Simulation summary

Ag2HgSiTe3Se (Cm), n-type carriers | r2SCAN + spin-orbit coupling (remark: The undoped crystal's own electrons and holes change the coefficient by 10 μV/K or more up to 10¹⁸ per cm³ at 600 K and up to 10¹⁹ at 900 K, and the second set's often at heavier doping and lower temperature too. Those values hang on the gap, and on giving electrons and holes the same relaxation time. r2SCAN usually makes a gap too narrow. HSE06 gives these bands a gap of 0.83 eV) | thermoelectric power at 600 K and a carrier density of 1e+18 cm⁻³: -440 μV K⁻¹ | thermoelectric power at 600 K and a carrier density of 1e+19 cm⁻³: -290 μV K⁻¹ | thermoelectric power at 600 K and a carrier density of 1e+20 cm⁻³: -144 μV K⁻¹ | thermoelectric power at 600 K and a carrier density of 1e+21 cm⁻³: -41 μV K⁻¹
CaGe (Cmcm) | DFT (r2SCAN) | one-dimensional rms displacement of Ca atoms at 0 K: 0.052 Å | one-dimensional rms displacement of Ge atoms at 0 K: 0.044 Å
KYO2 (R-3m) | DFT (r2SCAN) | constant-volume specific heat (Cv, 298 K): 0.535 J/(g K)
SrScSi4N7 (P63mc), electrons | r2SCAN + spin-orbit coupling | (PF/τ)_max (300 K): 20 ×10¹⁰ W/(m K² s) | (PF/τ)_max (600 K): 49 ×10¹⁰ W/(m K² s) | (PF/τ)_max (900 K): 69 ×10¹⁰ W/(m K² s)
diantimony trisulfide (Sb2S3) (P21/m) | HSE06 + spin-orbit coupling | intrinsic carrier concentration at 900 K: 2.2e+16 cm^-3
Sr3In(BO3)3 (R-3), at 300 K | DFT (r2SCAN) | lattice thermal conductivity κ_L in the a direction: 1.7 W m-1 K-1 | phonon thermal conductivity along b: 1.7 W m-1 K-1 | c-axis lattice thermal conductivity: 2.1 W m-1 K-1
PdB2O4 (I-42d), hole transport | r2SCAN + spin-orbit coupling (remark: The undoped crystal's own electrons and holes change the coefficient by 10 μV/K or more up to 10¹⁹ per cm³ at 900 K, and the second set's often at heavier doping and lower temperature too. Those values hang on the gap, and on giving electrons and holes the same relaxation time. r2SCAN usually makes a gap too narrow. HSE06 gives these bands a gap of 2.92 eV) | (PF/τ)_max (300 K): 6.6 ×10¹⁰ W/(m K² s) | (PF/τ)_max (600 K): 7.2 ×10¹⁰ W/(m K² s) | (PF/τ)_max (900 K): 7.2 ×10¹⁰ W/(m K² s)
Y3CuSnS7 (P63), electrons | r2SCAN + spin-orbit coupling | thermoelectric power at 900 K and a carrier density of 1e+18 cm⁻³: -687 μV K⁻¹ | thermoelectric power at 900 K and a carrier density of 1e+19 cm⁻³: -489 μV K⁻¹ | thermoelectric power at 900 K and a carrier density of 1e+20 cm⁻³: -292 μV K⁻¹ | thermoelectric power at 900 K and a carrier density of 1e+21 cm⁻³: -104 μV K⁻¹
ZnIn2SeS3 (P2/m), holes | HSE06 + spin-orbit coupling | maximum power factor divided by relaxation time at 300 K with a Seebeck coefficient magnitude of at least 100 μV/K: 5.5 ×10¹⁰ W/(m K² s)
NaBeAs (P63/mmc) | DFT (r2SCAN) | electron polaron coupling constant α: 0.877 | electron polaron stabilization energy: 27 meV | polaronic electron mass: 0.68 m₀ | hole Fröhlich coupling constant: 0.870 | hole polaron stabilization energy: 26 meV | hole polaron effective mass: 0.66 m₀
Ba3SrRu2O9 (C2/c), calculated at 300 K | DFT (r2SCAN) | ω at 50% κ_ph accumulation (100 nm grains): 67 cm⁻¹ | ω at 90% κ_ph accumulation (100 nm grains): 479 cm⁻¹
dicesium uranyl tetrabromide (Cs2UO2Br4) (P21/c), n-type carriers | HSE06 + spin-orbit coupling (remark: The electrons are so heavy that they may hop rather than move in bands, which the calculation assumes) | thermoelectric power at 900 K and a carrier density of 1e+18 cm⁻³: -770 μV K⁻¹ | thermoelectric power at 900 K and a carrier density of 1e+19 cm⁻³: -572 μV K⁻¹ | thermoelectric power at 900 K and a carrier density of 1e+20 cm⁻³: -372 μV K⁻¹ | thermoelectric power at 900 K and a carrier density of 1e+21 cm⁻³: -165 μV K⁻¹